DFT results

adsorbed O atom on F-precovered Mo(321), F precoverage 10.8 × 10¹⁴ cm⁻² (surface cell area 1.11 nm²) was studied in rev-vdW-DF2 (remark: this method missed its lab check on clean surfaces), where its reaction energy of formation from gaseous H2O and gaseous H2 equals -1.22 eV and its change in adsorption energy relative to the clean surface (positive = weaker binding) equals 0.60 eV.

a 2D PbSnSeTe sheet with the SnS prototype structure, Sn and Se on the upper face and Pb and Te on the lower face (polar input structure, geometry optimized) was studied in r2SCAN+rVV10 (remark: not checked against measurements; another form is lower than the polar one), where its cation effective charge over the full polar displacement equals 4.7 e.

An O atom (bonded to 4 Zn; 3.33 Å from the defect) at interstitial H (charge +1; as a hydroxyl; nearest metals Zn at 2.4 Å, Zn at 2.5 Å, Zn at 2.6 Å, Zn at 3.2 Å and Zn at 3.2 Å) in Ga-Zn-O in the amorphous phase (Ga:Zn at. ratio 1:2) was studied in r²SCAN (remark: such values missed their lab check; a learned potential made the glass; the sign means little, as η is near 1), where its electric quadrupole coupling constant C_Q of the O-17 nucleus equals -2.63 MHz and its asymmetry parameter η of the electric field gradient tensor equals 0.97.

Within LC-ωPBE-D3(BJ)/SMD//B3LYP-D4 with no outer waters and a literature proton hydration energy, the ionization of [Ce(C6H6O7)(H2O)5]²⁺ in water to H⁺ and the conjugate base [Ce(C6H5O7)(H2O)5]⁺ (ligand, in any protonation state: citrate) (remark: the same calculation in ωB97M-V/SMD missed its lab check; the method's mean absolute error on like measurements is 4.1 log units) is found to have a −log Ka at 25 °C of 0.4.